BY (Cmcm) / HSE06 hybrid DFT / theoretical band-gap energy 0.00 eV
C₂Ge₂Si₃ (Cm), neutral C-on-Ge antisite (CGe) (site 1 of 4), 42 atoms per supercell / DFT-LDA / density of states within about 0.4 eV of the Fermi energy 0.118 states/eV per atom
In₂IrZn(0001) surface (P6₃/mmc), 8.6-Å-thick slab / HSE06 hybrid DFT / work function φ 3.62 eV
Mn₂O₆Ti (P3̄1m) / PET-OMat-S (machine-learned potential) (remark: not the ground state) / mean atomic volume 9.9 Å3/atom
Pd4AuZn5 (P4/mmm) / r²SCAN+rVV10 / density of states within about 0.4 eV of the Fermi energy 0.262 states/eV per atom
Y2ZrZn3 (P-3m1), (10-10) surface, 12.6 Å film / AM05 / work function φ 2.26 eV
Au2BrI, sheet / vdW-DF-cx (remark: doubtful) / ionization potential (IP) 4.68 eV
CoNi₅(101) surface (P4/mmm), 9.5-Å-thick slab / HSE06 hybrid DFT (remark: doubtful: the cells may be in different spin or electronic states, so their differences needn't come from the stated change) / work function φ 4.03 eV
GaRuSr(101) surface (P4/nmm), 11.3-Å-thick slab / r2SCAN meta-GGA / specific surface energy 1.08 J m⁻²
Sc₂TiZn₆(101̄0) surface (P6/mmm), 12.8-Å-thick slab / DFT (PBEsol) / density of states within about 0.2 eV of the Fermi energy 0.872 states/eV per atom / largest atomic spin magnetic moment 0.000 μB
As₂AuLaZn (P3m1), neutral Zn vacancy defect (VZn), 45 atoms per supercell / r²SCAN+SOC / density of states within about 0.4 eV of the Fermi energy 0.173 states/eV per atom
AuBa₂Se(001) surface (Pmmn), 9.4-Å-thick slab / HSEsol / theoretical band-gap energy 0.00 eV
CsRbSr2Cl6 (Cmmm) / DFT (PBEsol) / ΔHf -2.34 eV/atom
AgGa₄La₂Zn₃ (P4̄m2), neutral Zn vacancy defect (VZn) (5-fold site), 30-atom supercell, elemental reference states / DFT (PBEsol) (remark: doubtful) / formation enthalpy 1.28 eV
ScVSb, (001) film, about 13 Å thick (on the ordered crystal's own axes), with Hf for the outermost Sc / AM05 / density of states within about 0.2 eV of the Fermi energy 0.808 states/eV per atom / spin polarization around the Fermi energy 3.24 % / largest atomic spin magnetic moment 0.380 μB
Ag₄LaZn (F4̄3m) / DFT-LDA / density of states within about 0.4 eV of the Fermi energy 0.446 states/eV per atom
Al₇RhRu₆ (P4/mmm), Ni at the Ru position (NiRu) (site 3 of 3), 16.7% Ni substitution / HSE06 hybrid DFT / density of states within about 0.4 eV of the Fermi energy 0.439 states/eV per atom
NbO₈Sc₂V (Amm2) / HSE06+BSE / EB of the lowest-lying direct exciton 1.333 eV / energy of the lowest optically active exciton 3.854 eV / spectral reflectance at 589 nm 13.10 % / RI at 589 nm 2.134
CdO₃Sb (R3) / TM / theoretical band-gap energy 1.30 eV
TiWCo3Al3 (P-4m2), neutral Ti vacancy, 32-atom cell / r2SCAN meta-GGA / mean outward NN displacement Δr around the defect -0.047 Å / displacement d_max of the most displaced host atom 0.178 Å
LaPdSi (P2₁3) / HSE06 hybrid DFT / density of states within about 0.4 eV of the Fermi energy 0.414 states/eV per atom
F₄HLi₅ (R3̄m), O at the F position (OF) (site 1 of 2), 1 out of 16 / B1WC / theoretical widest gap in the density of states around EF 5.397 eV / total spin moment per cell 1 μB / largest atomic spin magnetic moment 0.373 μB
ordered Sc₀.₈₇₅Ga₀.₁₂₅N (C2/m), neutral N vacancy defect (VN) (site 3 of 4), 32-atom supercell, elemental reference states / r2SCAN meta-GGA / formation enthalpy 4.14 eV
Pt2Cu (Cmcm), (001) surface, 9.7 Å film / r2SCAN meta-GGA / theoretical band-gap energy 0.00 eV
NiRh₄Zn, (100)-oriented slab, about 13 Å thick, orientation given in the ordered crystal's axes, with platinum in place of the outermost nickel / DFT (PBEsol) / work function φ 5.24 eV
AlCuGa₄O₈ (F4̄3m) / r2SCAN meta-GGA / lattice parameter a 8.271 Å
Y3RuAl3Sn2 (P-62m), (10-10) surface, 18.6 Å film / HSE06 hybrid DFT (remark: doubtful: it includes the strain energy of another functional's geometry) / specific surface energy 1.18 J m⁻²
Fe2NiAs (I4/mmm), (100) surface, 3.5 Å film / HSE06 hybrid DFT (remark: doubtful: it includes the strain energy of another functional's geometry) / specific surface energy 1.32 J m⁻²
AuClCsRb(112̄0) surface (R3m), 14.4-Å-thick slab / vdW-DF-cx / electron affinity χ 1.44 eV
C₆Nb₄TaTi (P1), neutral Nb vacancy defect (VNb) (site 4 of 4), 36-atom supercell, elemental reference states / HSE06 hybrid DFT (remark: doubtful: it includes the strain energy of another functional's geometry) / formation enthalpy 5.44 eV
Al5PAsSb3 (Imm2), (010) surface, 8.4 Å film / HSE12 (remark: doubtful: it includes the strain energy of another functional's geometry) / specific surface energy 0.69 J m⁻²
CoGa₆Ni₂(101̄0) surface (P3̄m1), 6.9-Å-thick slab / HSE06 hybrid DFT / theoretical band-gap energy 0.00 eV